With hybrid DFT (HSE06), we obtain for Hf-site Si in ferroelectric orthorhombic hafnia (μ_tot(q = 0) = 0 μB, μ_tot(q = -1) = 1 μB, q = 0 in a metastable atomic configuration) (remark: from an extrapolated curve; such values missed their lab check) a relaxation energy in charge state -1, from the equilibrium geometry of charge state 0 of 1.63 eV and a HR factor, q = -1, starting at the q = 0 geometry of 56.
Calculations on double-layer MoSSe with AbA BcB stacking order and Se-terminated outer surfaces (planes Se, Mo, S, S, Mo, Se) (layers pressed together at 4 GPa, registry given from bottom to top, anions as capital letters) with r2SCAN+rVV10 (remark: not checked against measurements) yield a calculated E_gap of 0.64 eV.
With DFT (PBEsol), we obtain for table salt (Fm-3m, No. 225) ([111] tensile deformation with full transverse and shear relaxation) a true stress in tension at 15% strain of 5.18 GPa, a true stress in tension at 17.5% strain of 6.04 GPa and a true stress in tension at 20% strain of 6.88 GPa.
With r2SCAN+rVV10, we obtain for anatase TiO2(001) fluorinated to 4.7 terminal F per nm², following replacement of 0.8 O per nm² with 2 F apiece (1.28 nm² surface cell) (remark: a rebuilt layer, which a real surface needn't reach) an initial mean Bader charge of surface Ti later bonded to 1 added F of 2.32 e, a ⟨q_Bader⟩ after modification, surface Ti coordinated by 1 added F of 2.40 e, an initial mean bond distance to back-bonded O neighbors, intact bonds, for surface Ti that takes up 1 added F of 1.905 angstrom and a mean Ti–O back-bond length after modification, intact back bonds of surface Ti bonded to 1 added F of 1.951 angstrom.
With hybrid DFT (HSE06), we obtain for an H-occupied O vacancy in amorphous In-Sb oxide with In:Sb = 5:1 (remark: a learned potential made the glass; not checked against measurements; in r2SCAN it would probably ionise first at some sites) a site-to-site spread (SD) of the lowest single-jump barrier, metal-site H to OH, q = +1 of 0.57 eV and a σ of the lowest single-hop Em over sites (H transfer from metal to metal, charge +1) of 0.64 eV.
Calculations on Al-site C in sapphire (aluminum oxide) (μ_tot(q = +3) = 2 μB, μ_tot(q = +2) = 1 μB) with HISS (remark: such values missed their lab check) yield a PL FWHM (0 K, electron capture, initial charge +3) of 0.79 eV.
With HSE06 (partly with r2SCAN force constants) + T-matrix and Boltzmann transport, we obtain for Zn-site Ba in wurtzite zinc(II) oxide (uncharged defects, concentration 1×10^20 cm^-3) (remark: the same calculation in r2SCAN missed its lab check; the longest shear waves are probably too slow) an average phonon-defect scattering rate at 0.5 THz of 0.13 ns⁻¹ and an average phonon-defect scattering rate at 1 THz of 4.0 ns⁻¹.
With r2SCAN molecular dynamics, we obtain for the recoil ejection of Br from the surface of clean Mo(110) surface after addition of 7.2 Br/nm² (outermost surface Br, 3-fold coordinated to Mo, one run after a 3.983 eV kick straight out along the normal, lateral cell area 0.84 nm², 0 K) (remark: the fragment may still share charge with the slab where its flight was stopped) a largest force drawing Br back toward the surface of 1.70 eV/Å, an upward shift of the bromine atom where the force is largest of 0.60 angstrom, an ejection angle from the surface normal as the Br clears the surface of 12 deg, a lateral translational energy of Br upon detachment from the surface of 0.03 eV, an E_kin of the slab at the instant the ejected Br clears the surface of 0.27 eV and a max. displacement in the slab as the Br gets clear of 0.31 angstrom.
With DFT (r2SCAN), we obtain for a Zn atom (bonded to 4 O; 3.35 Å from the defect) at an O vacancy with one H 3.0 Å away (charge -1; as H on metal; the missing O was bonded to 1 Ga and 2 Zn; the metals nearest to the vacant site are Ga at 1.6 Å, Zn at 1.7 Å, Zn at 2.0 Å, Zn at 3.0 Å and Zn at 3.2 Å) in amorphous InGaZnO_x (In/Ga/Zn molar ratio 5/1/3) (remark: not checked against measurements; a learned potential made the glass; it may ionize in a larger cell; metals trap two of the electrons, and in HSE06 such forms are almost never as stable as charge +1; without the cell's charged background, about 0.2 eV higher per unit of positive charge; with the core hole its sign may differ) an initial-state Zn 1s binding energy relative to the average for zinc in the defect-free film of 0.22 eV and a Zn 1s BE shift (initial state only, same atom, defective minus pristine) of 0.04 eV.
Calculations on gaseous TiCl3(acac) (name: (acetylacetonato)trichlorotitanium) with G0W0@ωB97X-D3(BJ)//ωB97X-D3(BJ) (remark: not checked against measurements) yield an IE of occupied level 1, numbered from the top with degenerate levels merged of 9.9 eV, an IE of occupied level 2, numbered from the top with degenerate levels merged of 10.6 eV, an IE of occupied level 3, numbered from the top with degenerate levels merged of 10.8 eV, an IE of occupied level 4, numbered from the top with degenerate levels merged of 11.3 eV, an IE of occupied level 5, numbered from the top with degenerate levels merged of 11.4 eV and an IE of occupied level 6, numbered from the top with degenerate levels merged of 11.9 eV.
Calculations on a Zn atom (bonded to 4 O at 1.95 to 2.08 Å) in a-GaZnO (Ga:Zn = 1:5) (defect-free, melt-quenched sample 6) with r2SCAN with semicore states (remark: such values missed their lab check; a learned potential made the glass) yield a ⁶⁷Zn NQCC (C_Q) of -11.4 MHz.
With DFT (r2SCAN), we obtain for an extra Ca atom in phosphosilicate glass with one P to eight Si (charge +2, mean over cells' lowest sites) (remark: this method missed its lab check; the glass is a bond-switching model) a dNN of Ca of 2.21 angstrom.
Calculations on the wet-etch step in which H3PO4 in water breaks the Ge-O bond of the SiGe cluster model GeH(SiH3)2-OH (plus 3 explicit H2O, etchant conc. 1 M, proceeding associatively) with ωB97M-V/C-PCM//B3LYP-D4 (remark: this method missed its lab check) yield a G(reactant complex) − G(separated reactants) at 25 °C of 17.1 kJ mol⁻¹, a ΔG at 25 °C from the separated reactants to the first transition state (Ge–O bond formation with hydrogen transfer) of 45.3 kJ mol⁻¹, a relative Gibbs energy of the intermediate adduct (25 °C, separated reactants taken as zero) of 3.3 kJ mol⁻¹ and a Gibbs free energy of the product complex relative to the separated reactants at 25 °C of -3.7 kJ mol⁻¹.
With DD-PBE0 on HSE06 geometries, we obtain for the Ge-Ti pair (Ge_Al–Ti_Al) in wurtzite aluminum nitride (P63mc, No. 186) (charge -1, spin 1/2, about Cs symmetry, nucleus: Ge with 3 N at 1.96 to 1.98 Å and 1 Ti at 2.62 Å, part of the defect, 2.62 Å from the atom with the most spin) a CQ(⁷³Ge) of 68.1 MHz and a net spin within the atom's Voronoi cell of 0.029 electrons.
With r2SCAN+rVV10//rev-vdW-DF2, we obtain for loss of a C atom from CNH2* to the Si-terminated Mo5Si3(110) surface, leaving NH2* + C* (remark: not checked against measurements) a ΔrE for separately adsorbed species of -0.07 eV.
With DFT (r2SCAN), we obtain for an unsaturated bond on a Ga atom bonded to three N atoms, close to the interface of SiO2 on the polar faces of Al0.25Ga0.75N (0.6 Å into the Al0.25Ga0.75N from interface 1, the metal face, (0001), of Al0.25Ga0.75N against SiO2, total charge 0, reaction: among the atoms of Ga-H + HF, a step that breaks Ga-H and O-H and forms Al-F, Ga-O, Ga-O and H-H) (remark: one path at one site in one model; a more direct path may be much lower; may include a change elsewhere in the stack; more than one step, with one saddle converged; not checked against measurements) a barrier for the forward reaction of 0.82 eV and a reverse reaction barrier of 0.33 eV.
With hybrid DFT (HSE06), we obtain for the Fe-Li pair (Fe_Ga–Li_i) in hexagonal gallium(III) nitride (charge +1, spin 5/2, about Cs symmetry, nucleus: Ga with 4 N at 1.94 to 1.95 Å, 3.19 Å from the atom with the most spin) (remark: the isotropic part lacks core polarization) a ⁶⁹Ga A-tensor eigenvalue of least magnitude of 3.39 MHz, an intermediate-magnitude principal value of the ⁶⁹Ga hyperfine tensor of 4.11 MHz and a largest-magnitude principal value of the ⁶⁹Ga hyperfine tensor of 6.98 MHz.
With r2SCAN-D4//ωB97X-D3(BJ), we obtain for the post-reactive complex for Nb(CH3O)5 + AlCl3 → Nb(CH3O)4Cl + Al(CH3O)Cl2 (ligand exchange, gas phase) (in the singlet electronic state) (remark: not checked against measurements) a ΔH(298 K) relative to separated reactants of -242.9 kJ mol⁻¹.
Calculations on the F-S pair (F off-centre on a vacant Ru site and S on Ru's site) in ruthenium metal (P63/mmc, No. 194) (cell with 96 lattice sites, actual separation 4.09 Å, nominal site separation 4.27 Å, no bridging host atom, F 3-fold coordinated to Ru) with DFT (r2SCAN) yield a closest S-Ru contact of 2.30 angstrom and a displacement of S from the ideal lattice site of 0.52 angstrom.
With r2SCAN+rVV10, we obtain for the band of the skeletal bend at Mo bonded to three N and Si (mixed with the skeletal bend at C bonded to three C and N; the higher in wavenumber of 2 such; 2 modes per cell) at the reacting site after the step Si-H* + Mo(NtBu)2(NMe2)2 → Si-Mo(NtBu)2(NMe2)* + HNMe2 on Si(100)-(2×1), with one H on each dimer atom (1.2 nm² cell) (remark: the product may have lower forms) a ν̃_harm of the band's lowest-wavenumber component of 516 1/cm and a highest harmonic frequency in the band of 531 1/cm.
With PW6B95-D3(BJ)//ωB97X-D3(BJ), we obtain for the reactant complex of the gas-phase protolysis Co(Me-amd)2 + HCOOH → Co(Me-amd)(HCOO) + HMe-amd (quartet; HMe-amd: N,N'-dimethylacetamidine, Me-amd: N,N'-dimethylacetamidinate) (remark: not checked against measurements) a ΔH(298 K) relative to separated reactants of -40.7 kJ mol⁻¹.
Calculations on the band of the O-H stretch of hydrogen-bonded OH bonded to Ga and In (one mode per cell) at the reacting site before the step O-MoO2Cl* + H2O → O-MoO2(OH)* + HCl (earlier: MoO2Cl2 binds at O-H and loses Cl as HCl) on a-InGaZnO4 with 6.9 surface OH sites per nm² (cell area 1.2 nm²) with rev-vdW-DF2 (remark: one small patch, and a learned potential made the glass) yield a mean length of the bonds involved in the stretch of 0.995 angstrom.
With rev-vdW-DF2, we obtain for molybdenum replacing one silicon atom in the outermost layer of the (0001) surface of Ti5Si3 terminated by silicon and titanium (remark: this method missed its lab check on pure metals) a reaction energy ΔE for host + Mo(s) → Mo-substituted host + Si(s) of 2.40 eV and an E_segr from a like site at 5.1 Å depth to this site (negative if exothermic) of -0.48 eV.
Calculations on the aqueous cleavage of the Si-N bond of Si(SiH3)3-NHSiH3 (a cluster model of silicon-rich nitride) by F⁻ (3 further explicit waters, etchant at 1 mol/L, associative path) with r2SCAN-D4/SMD//B3LYP-D4 (remark: this method missed its lab check; the vibrations don't confirm a saddle; ωB97M-V's Si-N barriers are far below those from measured etch rates) yield a Gibbs energy of activation at 25 °C taken as the largest increase from the reactants or any preceding minimum of 72.8 kJ mol⁻¹ and a log10 of the reaction rate per bond in 1/s from the Eyring equation at 25 °C with 1 M etchant of 0.0.